Rh in Fm3̄m, substrate-free layer, 0.67 nm thick, parallel to the (110) plane, 5 layers of atoms, upper face decorated with ordered chlorine adatoms (9.8 nm⁻²), J ∥ [001], T = 300 K by PBEsol on rescaled r2SCAN geometries (remark: not checked against measurements; functionals differ widely on its moments; the adsorbed atoms are so close that they probably repel and overlap) -> ballistic Landauer conductance per unit width at μ − EF = -0.2 eV 11.8 G₀/nm, ballistic Landauer conductance per unit width at μ − EF = -0.1 eV 12.6 G₀/nm, ballistic Landauer conductance per unit width at μ − EF = +0.1 eV 11.1 G₀/nm, ballistic Landauer conductance per unit width at μ − EF = +0.2 eV 12.0 G₀/nm
Ir in Fm3̄m, substrate-free layer, 1.16 nm thick, parallel to the (100) plane, 6 layers of atoms, upper face decorated with ordered fluorine adatoms (6.7 nm⁻²), J ∥ [011], T = 300 K by PBEsol on rescaled r2SCAN geometries (remark: not checked against measurements) -> conductance per unit width in the ballistic limit 17.6 G₀/nm, ballistic conductance normalised to cross-sectional area 1.18 ×10¹⁵ S/m², ballistic conductance per unit area relative to bulk 0.579, ratio of electrical conductivity to that of the bulk for a common constant relaxation time 0.393, ballistic conductance relative to the clean film along the same crystal direction 0.681
AlRu in Pm3̄m, substrate-free layer, 0.75 nm thick, parallel to the (100) plane, conduction along [011] at 300 K, ordered array of 5.6 nitrogen adatoms per nm² on the upper face of 5 atomic layers ending in aluminum on both sides by RPBE on rescaled r2SCAN geometries (remark: not checked against measurements) -> conductance per unit width in the ballistic limit 6.93 G₀/nm, ballistic conductance normalised to cross-sectional area 0.711 ×10¹⁵ S/m², ballistic conductance per unit area relative to bulk 0.536, ratio of electrical conductivity to that of the bulk for a common constant relaxation time 0.539, ballistic conductance relative to the clean film along the same crystal direction 1.54
Ru in P6₃/mmc, substrate-free layer, 1.71 nm thick, parallel to the (0001) plane, 8 layers of atoms, upper face decorated with ordered oxygen adatoms (7.9 nm⁻²), J ∥ [11̄00], T = 300 K by RPBE on rescaled r2SCAN geometries (remark: not checked against measurements) -> ballistic Landauer conductance per unit width at μ − EF = -0.2 eV 29.3 G₀/nm, ballistic Landauer conductance per unit width at μ − EF = -0.1 eV 28.6 G₀/nm, ballistic Landauer conductance per unit width at μ − EF = +0.1 eV 29.9 G₀/nm, ballistic Landauer conductance per unit width at μ − EF = +0.2 eV 29.9 G₀/nm
CoSi₂ in Fm3̄m, substrate-free layer, 0.61 nm thick, parallel to the (111) plane, 6 atomic planes, both sides ending in Si 0.77 Å above the adjacent Co plane as cut, ordered N overlayer adsorbed on the upper side at 8.2 atoms nm⁻², current in the [101̄] direction at 300 K by RPBE on rescaled r2SCAN geometries (remark: not checked against measurements) -> ballistic Landauer conductance per unit width at μ − EF = -0.2 eV 5.77 G₀/nm, ballistic Landauer conductance per unit width at μ − EF = -0.1 eV 5.43 G₀/nm, ballistic Landauer conductance per unit width at μ − EF = +0.1 eV 4.59 G₀/nm, ballistic Landauer conductance per unit width at μ − EF = +0.2 eV 3.82 G₀/nm
Cu in Fm-3m, free-standing 0.76 nm thick (110) film, 6 atomic layers, with 5.5 Cl atoms/nm² adsorbed in an ordered layer on the top face, 300 K, current along [001] by RPBE on rescaled r2SCAN geometries (remark: not checked against measurements) -> ballistic Landauer conductance per unit width at μ − EF = -0.2 eV 6.77 G₀/nm, ballistic Landauer conductance per unit width at μ − EF = -0.1 eV 7.10 G₀/nm, ballistic Landauer conductance per unit width at μ − EF = +0.1 eV 8.24 G₀/nm, ballistic Landauer conductance per unit width at μ − EF = +0.2 eV 8.06 G₀/nm